{"compound": "SrCa3Au4As4", "space_group": "C2/m", "method": "r2SCAN", "remark": "doubtful: the cell and its end members may not have kept one structure", "enthalpy of mixing ΔH_mix from the P63/mmc end members SrAuAs and CaAuAs [meV atom⁻¹]": 4.025}